| Crystal | Symmetry | Method | Remark | K_0 [GPa] |
|---|---|---|---|---|
| Al5 Cu4 Rh1 | No. 83 | PET-MAD-S 1.6 (machine-learned potential) | - | 130 |
| Au5 Bi1 S4 | No. 2 | PBEsol | - | 31 |
| N5 Nb1 V3 | No. 8 | PET-MAD-S 1.6 (machine-learned potential) | - | 160 |
| Cs4CuBr3 | Cmmm | r2SCAN | - | 10 |
| Cu2 Ni4 Pt1 | No. 2 | EAM (force field) | - | 185 |
| Mn1 Pd1 Si2 Y1 | No. 119 | PET-OMat-S (machine-learned potential) | - | 80 |
| Ba1 Ca1 Cu1 Pt3 | No. 160 | SevenNet-0 (machine-learned potential) | - | 113 |
| Ca1 F12 Ni4 Sr1 | No. 12 | CHGNet 0.3.0+D3(BJ) (machine-learned potential) | - | 56 |
| Ca1 Pd5 Sc4 | No. 123 | PET-MAD-S 1.6 (machine-learned potential) | - | 86 |
| N3 Nb1 Ti1 Zr1 | No. 107 | PBEsol | - | 285 |
| Cd1 I4 Pb1 | No. 12 | PET-OMat-S+D3(BJ) (machine-learned potential) | - | 15 |
| Ca3PBr3 | Pm-3m | PBEsol | - | 40 |
| CsKS2 | Imm2 | MACE-MPA-0 (machine-learned potential) | doubtful: it relaxed to a cell whose proportions differ from the given one's by over 8% | 15 |
| Ca1 S1 Se3 Sr5 Te2 | No. 8 | SevenNet-0 (machine-learned potential) | - | 38 |
| Fe7 Ni6 Pt1 | No. 123 | MACE-MPA-0 (machine-learned potential) | - | 178 |
| Co4 Cu1 Ni6 Pt3 | No. 1 | MACE-MPA-0 (machine-learned potential) | - | 206 |